DFT results

With PBE, we obtain for Nb_Hf in a sheet of HfSeTe (25% Nb doping) (remark: doubtful) a work function of 4.91 eV. With PBE, we obtain for the (1 0 0) orthorhombic NiPtCo surface (space group No. 44) (t_film = 6.6 Å) a work function of 4.60 eV. Calculations on the (1 0 0) orthorhombic Sn8CuAu surface (space group No. 21) (t_film = 12.9 Å) with r2SCAN yield a work function of 4.33 eV. Calculations on a slab cut parallel to the (001) plane of GeO2 (≈9 Å thick, O → Te substitution at the outermost O sites) with PBE yield a work function of 5.74 eV. Calculations on the (11-20) rhombohedral ordered PbS0.5Se0.5 surface (space group No. 166) (t_film = 6.4 Å) with PBEsol yield a work function of 4.38 eV. Calculations on the (1 0 0) orthorhombic ordered Nb0.5Ta0.5 surface (space group No. 65) (t_film = 6.5 Å) with PBE yield a work function of 3.71 eV. Calculations on the (001) surface of CoCrSi2 (space group P21) (4.6 Å film) with PBE yield a work function of 4.05 eV. With PBEsol, we obtain for the (0 1 0) orthorhombic Ta3As2P surface (space group No. 44) (t_film = 15.2 Å) a work function of 4.75 eV. With PBEsol, we obtain for the (010) surface of MoP2 (space group Cmc21) (11.1 Å film) a work function of 4.84 eV. Calculations on a slab cut parallel to the (100) plane of ordered PtGe0.5Si0.5 (roughly 7 angstroms thick, using the ordered phase's crystallographic axes) with PBE yield a work function of 4.79 eV. With PBEsol, we obtain for Zn_In (site 2 of 3) in a sheet of GaIn5S6 (1 out of 15) (remark: doubtful) a work function of 6.00 eV. With r2SCAN, we obtain for the (1 0 0) monoclinic CoRuGeSi surface (space group No. 4) (t_film = 9.2 Å) (remark: doubtful) a work function of 4.36 eV. Calculations on a slab cut parallel to the (010) plane of RuTe2 (≈13-Å-thick layer) with PBEsol yield a work function of 4.67 eV. Calculations on a slab cut parallel to the (100) plane of HfO2 (≈7 Å thick, O → Se substitution at the outermost O sites) with PBEsol yield a work function of 3.98 eV. In the lab, ZnO (P63mc) shows a work function of 4.6 eV (catalyst support, n-type). Calculations on the (1 1 0) B1 ZnO surface (t_film = 7.7 Å) with PBE yield a work function of 5.00 eV. With r2SCAN+rVV10, we obtain for a two-dimensional crystal of monoclinic CoFeO4 (space group No. 10) (1-layer slab) a work function of 7.70 eV. Calculations on a two-dimensional crystal of monoclinic TaBiSe4 (space group No. 8) (1-layer slab) with LDA yield a work function of 5.62 eV. Calculations on the (11-20) EuGe2-type CaSi2 surface (t_film = 3.9 Å) with PBE yield a work function of 4.17 eV. Calculations on the (1 0 0) tetragonal NiTiSi surface (space group No. 129) (t_film = 7.2 Å) with PBE yield a work function of 4.25 eV. With PBEsol, we obtain for the (10-10) hexagonal ZnNiLa surface (space group No. 189) (t_film = 18.5 Å) a work function of 2.77 eV. Calculations on the (0 1 0) orthorhombic WHfO4 surface (space group No. 47) (t_film = 17.1 Å) with WC yield a work function of 3.35 eV. As measured, Fe (phase not stated) has a work function of 4.5 eV (value at 0 K). Calculations on the (0001) epsilon-Fe surface (t_film = 3.8 Å) with LDA (remark: doubtful) yield a work function of 5.02 eV. Calculations on the (1 1 0) tetragonal CuCoAl2 surface (space group No. 123) (t_film = 8.0 Å) with r2SCAN yield a work function of 4.79 eV. With PBEsol, we obtain for As_Se (next to 3 Sb) in a sheet of BiSbSe3 (1 out of 21) (remark: doubtful) a work function of 5.43 eV. Calculations on the (0 1 0) monoclinic ordered TiSi0.5Ge0.5 surface (space group No. 12) (t_film = 7.3 Å) with PBE yield a work function of 4.00 eV. Calculations on the (110) surface of WMoGeSi3 (space group P4mm) (9.2 Å film) with PW91 yield a work function of 4.19 eV. With PBE, we obtain for the (110) surface of WMoN (space group I41md) (4.5 Å film) a work function of 4.23 eV. Calculations on the (1 0 0) tetragonal SnNiAg2 surface (space group No. 129) (t_film = 6.2 Å) with PBEsol yield a work function of 4.54 eV. Calculations on the (0 1 0) orthorhombic NbTiZrN3 surface (space group No. 44) (t_film = 6.6 Å) with PBE yield a work function of 2.68 eV. Calculations on the (1 1 0) tetragonal Mo5As4 surface (space group No. 87) (t_film = 13.5 Å) with PBEsol yield a work function of 4.20 eV. With PW91, we obtain for a slab cut parallel to the (110) plane of Mo (≈9 Å thick, Mo → W substitution at the outermost Mo sites) a work function of 4.97 eV. With LDA, we obtain for the (0 1 0) monoclinic ordered NiGe0.5Si0.5 surface (space group No. 11) (t_film = 5.1 Å) a work function of 4.59 eV.